formula; case; functional; remark; result
reaction Ir(EtCp)(chd)* → Ir(cyclo[CH2CHCHCHCHCH])(EtCp)* + H* on Ir(211); chd: 1,3-cyclohexadiene; r2SCAN+rVV10//rev-vdW-DF2; this method puts whole depositions too far uphill; ΔE of reaction with adsorbates at infinite separation -1.50 eV
dissociation step *CCO → *CO + *C on the (0001) facet of Ru; -; RPBE//rev-vdW-DF2; not checked against measurements; ΔE of reaction with adsorbates at infinite separation -0.59 eV
the reaction CHCHCCHCHC* → CCHCHCCHC* + H* on Si-terminated C49-TiSi2(021) (axes a < c < b); -; rev-vdW-DF2; "not checked against measurements; the surface itself rearranges"; ΔE of reaction with adsorbates at infinite separation 0.50 eV
pristine (100) surface of TiN; reaction imidazole → C3H3N2* + H* (by C-H scission, with the H going to the surface's N), 1.16 nm² supercell; optB88-vdW//r2SCAN+rVV10; "not checked against measurements; its electronic state is in doubt"; reaction energy before product desorption, relative to the separated reactants -0.30 eV
dissociation of adsorbed CH3NCH2 into CH3NCH* and H* on Al-terminated RuAl(100); -; r2SCAN+rVV10//rev-vdW-DF2; not checked against measurements; ΔE of reaction with adsorbates at infinite separation 0.22 eV
reaction Al(N(CH3)2)(C2H5)* → Al(C2H5)* + N(CH3)2* on Al/Sc-terminated Al3Sc(111); -; r2SCAN+rVV10//rev-vdW-DF2; this method puts whole depositions too far uphill; ΔE of reaction with adsorbates at infinite separation 0.32 eV
a-SiO2 with 4.1 F/nm²; reaction F* + RuO4 → RuO4F* (bound by one of its O in the place of that F), 1.45 nm² supercell; r2SCAN+rVV10; "not checked against measurements; one patch of a glass that a learned potential made; the product is barely a minimum; the slab has a lower form"; reaction energy before product desorption, relative to the separated reactants 0.97 eV
otherwise bare Si(001)-(2×1); reaction Cl* + H* → HCl(g) (recombinative desorption) at facing atoms of two dimer rows (Si-Cl and Si-H), 2.36 nm² surface cell; HSE06-D3(BJ)//r2SCAN+rVV10; "not checked against measurements; a state with two lone dangling bonds may have a lower, spin-polarized form"; "energy change of reaction, final state = separated products 2.60 eV; reaction energy to the adsorbed products, before desorption 2.15 eV; ΔE_des of the gaseous product 0.45 eV"
the reaction cyclo[CH2CH2CH2CH2CH2CH2]* → cyclo[CH2CH2CH2CH2CH2CH]* + H* on Si-terminated hexagonal MoSi2(10-11); -; RPBE//rev-vdW-DF2; not checked against measurements; ΔE of reaction with adsorbates at infinite separation 0.09 eV
CF3C(O)CO(ads) → CF3CO(ads) + CO(ads) on Rh(211); -; rev-vdW-DF2; not checked against measurements; ΔE of reaction with adsorbates at infinite separation -1.05 eV
reaction Ti(N(CH3)2)2Cl* + Al(CH3)2Cl2* → Ti(N(CH3)2)2(CH3)Cl* + Al(CH3)Cl2* on Al-terminated Al3Ti(110); -; rev-vdW-DF2; this method puts whole depositions too far uphill; ΔE of reaction with adsorbates at infinite separation -0.25 eV
the reaction MoOCl4* → MoCl4* + O* on Mo(110) precovered with 5.3 Cl per nm²; 1.12 nm² cell; RPBE//rev-vdW-DF2; "this method puts whole depositions too far uphill; the layer rearranges into a higher form than its reference, and a lower one may exist; it may split as it lands"; ΔE of reaction with adsorbates at infinite separation -0.66 eV
reaction cyclo[CH(Si)CHCHCHCH]* → (Cp)* + Si* on Ni-terminated δ-Ni2Si(100) (axes b < a < c); -; optB88-vdW//rev-vdW-DF2; "not checked against measurements; the surface itself rearranges"; ΔE of reaction with adsorbates at infinite separation 0.26 eV
clean Cu(111); "reaction HfCp(NMe2)3 → C11H22HfN3* + H* (by C-H scission; HfCp(NMe2)3 = (cyclopentadienyl)tris(dimethylamido)hafnium) at a full inhibitor layer of trichloro(propyl)silane (bound by Si(nPr)Cl3 → SiC3H7Cl2* + Cl*; 2.0 per nm²), less one molecule per cell,, 1.48 nm² supercell"; rev-vdW-DF2//r2SCAN+rVV10; "not checked against measurements; the inhibitors move aside, over an unknown barrier"; reaction energy before product desorption, relative to the separated reactants -0.74 eV
glassy phosphosilicate network of composition Si32P4O74 with 0.125 P atoms per Si; reaction P-O + NH3 → P-NH2 + H-O of one molecule with one P-O bond, for cleavage of one 1.58 Å bond selected for a low transition-state energy, where the attacked P has 4 O neighbors and the departing O has 2 P neighbors, with an P–O–P angle of 132°; rev-vdW-DF2 on r2SCAN+rVV10 geometries; "the same calculation in r2SCAN+rVV10 missed its lab check on reaction energies; the glass is a bond-switching model"; energy of reaction from the separated gas molecule and glass, negative when energetically favored -0.12 eV
a-Si3N4 surface bearing 4.3 NH2 groups and 4.3 NH groups per nm²; "reaction N-H* + Ru(dmpd)2 → N-Ru(dmpd)* + Hdmpd (Ru(dmpd)2 = bis(2,4-dimethylpentadienyl)ruthenium) at a full inhibitor layer of acetic acid (bound by AcOH + NH2* → C2H3O2* + NH3; 4.3 per nm²), 1.16 nm² supercell"; rev-vdW-DF2//r2SCAN+rVV10; "not checked against measurements; its edge-sharing tetrahedra may be unusually reactive; one patch of a glass that a learned potential made; the slab has a lower form"; overall reaction energy, separated reactants to separated products 1.73 eV
amorphous Al2O3 with 7.2 OH per nm²; reaction O-H* + SiMe3(NMe2) → O-SiMe3* + HNMe2 (SiMe3(NMe2) = (dimethylamino)trimethylsilane), 1.11 nm² cell; rev-vdW-DF2//r2SCAN+rVV10; "not checked against measurements; one patch of a glass that a learned potential made; the gaseous product is hardly bound there; the slab has a lower form"; reaction energy before product desorption, relative to the separated reactants -0.33 eV
the reaction ZrI2* + H* → ZrI* + HI* on Si-terminated ZrSi2(021) (axes c < a < b); -; RPBE//rev-vdW-DF2; this method puts whole depositions too far uphill; ΔE of reaction with adsorbates at infinite separation 1.73 eV
amorphous hydrogenated silicon carbide (a-SiC:H) containing 42 at.% hydrogen (Si40C44H60 model); reaction Si-H + H2O → Si-OH + H2 of one molecule with one Si-H bond, lowest of all such bonds tested; rev-vdW-DF2 on r2SCAN+rVV10 geometries; "the same calculation in r2SCAN+rVV10 missed its lab check on reaction energies; the glass is a bond-switching model"; ΔEr (free gas + empty glass → reacted glass + free gaseous byproduct, < 0 if favorable) -0.97 eV
the reaction CH3CHCH2* → CH3CHCH* + H* on Si-terminated CoSi2(111); -; RPBE//rev-vdW-DF2; not checked against measurements; ΔE of reaction with adsorbates at infinite separation -0.30 eV
the reaction COOH* → CO* + OH* on Ni/Si-terminated NiSi(111); -; optB88-vdW//rev-vdW-DF2; not checked against measurements; ΔE of reaction with adsorbates at infinite separation -0.76 eV
a-Ta2O5 (4.7 OH/nm²); "reaction O-H* + Ru(tmm)(CO)3 → O-Ru(CO)3(tmm·H)* (Ru(tmm)(CO)3 = tricarbonyl(trimethylenemethane)ruthenium) at a full inhibitor layer of butanethiol (bound by BuSH + OH* → C4H9S* + H2O; 3.1 per nm²), less one molecule per cell,, 1.27 nm² supercell"; optB88-vdW//r2SCAN+rVV10; "not checked against measurements; one patch of a glass that a learned potential made; the slab has a lower form"; reaction energy before product desorption, relative to the separated reactants -1.20 eV
bare W(110); "reaction Ru(tmm)(CO)3 → C7H5O3Ru* + H* (by C-H scission; Ru(tmm)(CO)3 = tricarbonyl(trimethylenemethane)ruthenium) at a full inhibitor layer of pyridine (bound by pyridine → C5H4N* + ½ H2; 4.7 per nm²), 1.48 nm² cell"; rev-vdW-DF2//r2SCAN+rVV10; "not checked against measurements; the inhibitors move aside, over an unknown barrier"; reaction energy before product desorption, relative to the separated reactants 1.42 eV
a-TiO2 (4.1 OH/nm²); "reaction [C4H9S]* + HfCl4 → Cl* + [C4H9S]HfCl3 at a full inhibitor layer of butanethiol (bound by BuSH + OH* → C4H9S* + H2O; 2.7 per nm²), 1.46 nm² supercell"; r2SCAN+rVV10; "not checked against measurements; one patch of a glass that a learned potential made"; overall reaction energy, separated reactants to separated products 0.50 eV
reaction Ni(dmap)* → Ni(CH3N(CH3)CH2C(CH3)O)* + H* on Si-terminated NiSi2(111); dmap: 1-dimethylamino-2-propoxide; rev-vdW-DF2; this method puts whole depositions too far uphill; ΔE of reaction with adsorbates at infinite separation 0.64 eV
the reaction Mo(NH)Cl2* → Mo(NH)Cl* + Cl* on Mo/N-terminated β-Mo2N(001); -; RPBE//rev-vdW-DF2; this method puts whole depositions too far uphill; ΔE of reaction with adsorbates at infinite separation -0.34 eV
otherwise H-covered 4H-SiC(000-1) with bilayer steps; reaction Br* + H* → HBr(g) (recombinative desorption) at an atom of a step's edge and a top atom bonded to it (Si-Br and C-H), 2.62 nm² cell; HSE06-D3(BJ)//r2SCAN+rVV10; not checked against measurements; "energy change of reaction, final state = separated products 4.07 eV; reaction energy to the adsorbed products, before desorption 3.60 eV; ΔE_des of the gaseous product 0.47 eV"
reaction between the adsorbates Ti(N(CH3)2)2Cl2 and AlH2 that leaves Ti(N(CH3)2)2Cl and AlH2Cl bound to the aluminum-terminated (110) face of gamma-TiAl; -; optB88-vdW//rev-vdW-DF2; "this method puts whole depositions too far uphill; a bond is so stretched that an adsorbate may be little more than its pieces"; ΔE of reaction with adsorbates at infinite separation -0.19 eV
reaction cyclo[CH2CH2CH2CHCH2CH2CHCH]* → cod* + H* on Al/Ir-terminated IrAl(110); cod: 1,5-cyclooctadiene; r2SCAN+rVV10//rev-vdW-DF2; not checked against measurements; ΔE of reaction with adsorbates at infinite separation -0.73 eV
a-HfO2 (6.7 OH/nm²); "reaction [C2H5O]* + Ru(tmm)(CO)3 → [C2H5O]Ru(tmm)(CO)2* + CO (Ru(tmm)(CO)3 = tricarbonyl(trimethylenemethane)ruthenium) at a full inhibitor layer of ethanol (bound by EtOH + OH* → C2H5O* + H2O; 5.9 per nm²), less one molecule per cell,, 1.19 nm² supercell"; optB88-vdW//r2SCAN+rVV10; "not checked against measurements; one patch of a glass that a learned potential made"; "reaction energy before product desorption, relative to the separated reactants 1.39 eV; overall reaction energy, separated reactants to separated products 1.86 eV"
the reaction CH3NCH2* → CH3NCH* + H* on Al/Ni-terminated NiAl(110); -; r2SCAN+rVV10//rev-vdW-DF2; not checked against measurements; ΔE of reaction with adsorbates at infinite separation -0.36 eV
reaction between adsorbed CH and one oxygen adatom giving adsorbed OH and a carbon adatom on the (111) face of nickel; -; rev-vdW-DF2; not checked against measurements; ΔE of reaction with adsorbates at infinite separation 0.65 eV